{"formula": "Ga1 Mg5 Pt4", "sg": "#12", "xc": "r²SCAN+SOC", "remark": "doubtful: it includes the strain energy of another functional's geometry", "mixing energy relative to Pt2Mg3 and Pt2Ga3 in the P-3m1 structure [meV atom⁻¹]": -18.42}